First-principles data

lanthanum nickel phosphide (LaNi8P2) (#12)
functional: r2SCAN
net spin moment: 0.00 μB/atom

Sr4Ti3IrO12 (P4/m)
functional: HSE06
net spin moment: 0.00 μB/atom

TiAsTe (#71)
functional: r2SCAN
net spin moment: 0.00 μB/atom

YUTe6 (Amm2)
functional: r2SCAN+rVV10
remark: the magnetic order is undecided
net spin moment: 0.32 μB/atom

intermetallic CaIrGa3 (#221)
functional: r2SCAN
net spin moment: 0.00 μB/atom

gadolinium lutetium vanadium oxide (Gd8Lu7VO24) (#2)
functional: r2SCAN
remark: the magnetic order is undecided
net spin moment: 0.65 μB/atom

HfTi3Sb2 (I4mm)
functional: r2SCAN
net spin moment: 0.00 μB/atom

thorium tin nitride (ThSnN) (#129)
functional: r2SCAN
net spin moment: 0.00 μB/atom